Calculated properties

We ran r2SCAN meta-GGA on monoclinic AgBiCuF8 (No. 8) and found that its net magnetic moment μ is 0.1 Bohr magnetons per atom.